Computed values

chalcopyrite copper indium diselenide, under an applied pressure of 1 GPa by r2SCAN meta-GGA → change in volume -1.537 %
BAl3Sb4 (R3m), at 0.5 GPa by r2SCAN meta-GGA → change in volume -0.813 %
Mo2Cr3Fe (R-3m), at 4 GPa by r2SCAN meta-GGA → change in volume -1.371 %
tetragonal RbK₂ReO₄ (I4̄), under an applied pressure of 5 GPa by r2SCAN meta-GGA → change in volume -11.64 %
tetragonal copper aluminum disulfide (P4̄m2), under an applied pressure of 6 GPa by r2SCAN meta-GGA → change in volume -5.646 %
rhombohedral In₃Ga₂As₄Sb (R3m), under an applied pressure of 4.5 GPa by r2SCAN meta-GGA → change in volume -6.558 %
tetragonal Ti₂Co (I4/mmm), under an applied pressure of 2 GPa by r2SCAN meta-GGA → change in volume -1.402 %
trigonal actinium oxide (P3̄m1), under an applied pressure of 4 GPa by HSE06 hybrid DFT → change in volume -3.593 %
PdAu2Zn2 (R-3m), at 6 GPa by r2SCAN meta-GGA → change in volume -3.841 %
trigonal Zn₄SSe₃ (P3m1), under an applied pressure of 4.5 GPa by HSE06 hybrid DFT → change in volume -5.922 %
Al2B3N5 (R3m), at 20 GPa by r2SCAN meta-GGA → change in volume -6.118 %
Ru2NiAl3 (P-3m1), at 7.5 GPa by r2SCAN meta-GGA → change in volume -3.312 %
Sn3GeO8 (P-4m2), at 5 GPa by r2SCAN meta-GGA → change in volume -2.732 %
rhombohedral zinc silicon nitride (R3m), under an applied pressure of 5 GPa by r2SCAN meta-GGA → change in volume -2.490 %
hexagonal Te₂Se (P6₃mc), under an applied pressure of 6 GPa by r2SCAN+D3(BJ) → change in volume -12.50 %
tetragonal InBN₂ (P4̄m2), under an applied pressure of 1.5 GPa by r2SCAN meta-GGA → change in volume -0.671 %